rVV10 run on SnCdSe2 (Pmmn) finished: reflectance R at λ = 589 nm = 50.61 %, 589 nm refractive index = 4.109, 193 nm refractive index = 1.254, 193 nm extinction coefficient = 1.665
MS2 run on LiO (P42/mnm) finished: reflectance R at λ = 589 nm = 6.008 %, 589 nm refractive index = 1.649, 589 nm extinction coefficient = 0.000, 193 nm refractive index = 2.019, 193 nm extinction coefficient = 0.008
r2SCAN run on CaMg2NBi (P4/mmm) finished: reflectance R at λ = 589 nm = 35.53 %, 589 nm refractive index = 3.725, 589 nm extinction coefficient = 0.886, 193 nm refractive index = 1.324, 193 nm extinction coefficient = 1.896
OFR2 run on VPt2Al (Fm-3m) finished: reflectance R at λ = 589 nm = 46.04 %, 589 nm refractive index = 1.897, 589 nm extinction coefficient = 2.381, 193 nm refractive index = 1.602, 193 nm extinction coefficient = 2.101
LDA run on CaMg2NAs (P4/mmm) finished: reflectance R at λ = 589 nm = 36.48 %, 589 nm refractive index = 3.787, 589 nm extinction coefficient = 0.966, 193 nm refractive index = 1.468, 193 nm extinction coefficient = 1.905
G0W0+BSE run on YSeCl (F-43m), lattice parameters set to LaSeCl values finished: reflectance R at λ = 589 nm = 18.30 %, 589 nm refractive index = 2.495
optPBE-vdW run on SnHgSe2 (Pmmn) finished: reflectance R at λ = 589 nm = 55.16 %, 589 nm refractive index = 4.362, 193 nm refractive index = 1.292, 193 nm extinction coefficient = 1.600
HSE06 run on CaSn2S3 (I4/mmm) finished: reflectance R at λ = 589 nm = 39.93 %, 589 nm refractive index = 3.771, 589 nm extinction coefficient = 1.532, 193 nm refractive index = 1.710, 193 nm extinction coefficient = 1.562
MS2 run on KSr2NSe (P4/mmm) finished: reflectance R at λ = 589 nm = 18.75 %, 589 nm refractive index = 2.437, 589 nm extinction coefficient = 0.429, 193 nm refractive index = 1.442, 193 nm extinction coefficient = 1.321
PBEsol run on VNi2Al (Fm-3m) finished: reflectance R at λ = 589 nm = 52.76 %, 589 nm extinction coefficient = 2.711, 193 nm refractive index = 1.772, 193 nm extinction coefficient = 1.929
PBEsol run on SrNbO3 (R-3c) (remark: doubtful: two programs disagree under PBEsol) finished: reflectance R at λ = 589 nm = 29.00 %, 589 nm refractive index = 0.380, 589 nm extinction coefficient = 0.487
LDA run on CsBC (P63/mmc) finished: reflectance R at λ = 589 nm = 30.45 %, 589 nm extinction coefficient = 1.139, 193 nm extinction coefficient = 0.841